InSc2N3 in P4/mmm, S replacing N (S(N)) (next to 1 In and 5 Sc), 1/24 substitution; HSE06 hybrid DFT; calculated largest gap near E_F: 0.992 eV; calculated gap between the highest occupied and lowest unoccupied levels: 0.000 eV
Rb2CrF5 in P4/mmm, Se substituting for F (2-fold site), 1 in 20; r²SCAN+rVV10; calculated largest gap near E_F: 1.680 eV; calculated gap between the highest occupied and lowest unoccupied levels: 0.067 eV
Al2GaP3 in P3m1, neutral vacant P site (Va(P)) (next to 4 Al), 24-atom supercell; DFT (PBEsol) (remark: doubtful: the moment doesn't fit the electron count, so bands are partly filled on this k-mesh); calculated largest gap near E_F: 0.425 eV; calculated gap between the highest occupied and lowest unoccupied levels: 0.000 eV
Al3InAs4 in I212121, neutral vacant As site (Va(As)) (next to 4 Al), 32-atom supercell; HSE06 hybrid DFT; calculated largest gap near E_F: 0.708 eV; calculated gap between the highest occupied and lowest unoccupied levels: 0.000 eV
La2PoH4 in R-3m, neutral Cu interstitial defect (Cu(i)), 49-atom supercell; optB88-vdW; calculated largest gap near E_F: 1.251 eV; calculated gap between the highest occupied and lowest unoccupied levels: 0.000 eV
AlScLa2O6 in R3; PBE0; calculated largest gap near E_F: 6.470 eV; calculated gap between the highest occupied and lowest unoccupied levels: 6.470 eV
Al2ZnSeTe3 in P1; HISS; calculated largest gap near E_F: 2.765 eV; calculated gap between the highest occupied and lowest unoccupied levels: 2.765 eV
Zn3Cd5SSe7 in R3m, neutral vacant Zn site (Va(Zn)) (site 3 of 3), 48-atom supercell; HSE06 hybrid DFT (remark: doubtful); calculated largest gap near E_F: 1.532 eV